Compound  Symmetry  Theory  Remark  Net moment [μB/atom]
tetragonal strontium hafnium oxide  -  DFT (r2SCAN)  -  0.00
IrMgO<sub>4</sub>  Cmmm  DFT (r2SCAN)  -  0.17
CdAg<sub>2</sub>Th  Fm-3m  revTPSS  -  0.00
Na6ZnS4  P63mc  r²SCAN+rVV10  -  0.00
IrCoLa<sub>2</sub>O<sub>6</sub>  P2<sub>1</sub>/c  DFT (r2SCAN)  -  0.40
La<sub>3</sub>TeS<sub>2</sub>  P-3m1  DFT (PBEsol)  -  0.00
Os<sub>3</sub>CeB<sub>2</sub>  P6/mmm  DFT (r2SCAN)  -  0.00
AlGaAsP  Pmm2  r²SCAN+rVV10  -  0.00
In<sub>5</sub>As<sub>3</sub>S<sub>3</sub>  Cm  r²SCAN+rVV10  -  0.00
GaCo<sub>2</sub>Ge  Fm-3m  DFT (r2SCAN)  -  0.36
Sc<sub>6</sub>S<sub>5</sub>  C2/m  DFT (r2SCAN)  -  0.00
MgCa<sub>2</sub>Sb<sub>2</sub>  Pnma  r²SCAN+rVV10  -  0.00
In<sub>2</sub>Ca<sub>3</sub>Br<sub>8</sub>  C2/m  r²SCAN+rVV10  -  0.00
PdCa<sub>2</sub>Ge<sub>3</sub>  P6/mmm  DFT (r2SCAN)  -  0.00
ZrAgKS<sub>3</sub>  Cmcm  r²SCAN+rVV10  -  0.00
Ca5VO6  C2/m  r²SCAN+rVV10  -  0.00
WZrHf<sub>14</sub>O<sub>32</sub>  P1  DFT (r2SCAN)  the magnetic order is undecided  0.04
ZnPr<sub>4</sub>Si<sub>3</sub>  Pmm2  DFT (r2SCAN)  4f moments left out; the magnetic order is undecided  0.20
ZnBa<sub>4</sub>Si<sub>3</sub>  Pmm2  DFT (r2SCAN)  -  0.00
A15 NiV<sub>3</sub>  -  DFT (r2SCAN)  -  0.00
AlZn<sub>2</sub>Ti<sub>2</sub>  Cmmm  DFT (r2SCAN)  the magnetic order is undecided  0.34
Tl<sub>2</sub>Pt<sub>3</sub>  P6<sub>3</sub>/mmc  DFT (r2SCAN)  -  0.00
OsSn<sub>11</sub>Ba<sub>4</sub>O<sub>16</sub>  P1  HSEsol  the magnetic order is undecided  0.06
In<sub>3</sub>CdZr<sub>2</sub>  Cmmm  DFT (r2SCAN)  -  0.00